DFT results

1. Sn2SiGe3 in P3m1: HSE06 (remark: without LO-TO splitting) ω_max(Γ) 360 1/cm
2. Ba2AlAsO6 in Fm-3m: MACE-MPA-0 (machine-learned potential) (remark: without LO-TO splitting) ω_max(Γ) 600 1/cm